Simulation summary

formula; case; method; remark; energy of the N-enriched interface relative to the stoichiometric one (N2 reservoir at 0 K, no corrections) [eV per N added]
(0001)-oriented wurtzite Al0.67Sc0.33N between shorted (111)-oriented aluminum electrodes; 8 cation planes thick, ordered alloy with zigzag chains of the rarer cation, fcc Al strained to fit the film, abrupt single-domain model, with 1 N added for each outermost cation at its top interface, polarized toward the top interface; LDA on r²SCAN+rVV10 geometries; "not checked against measurements; an electrode reconstructed; an electrode reconstructed in the reference capacitor; includes any change in the interface's reconstruction"; -2.62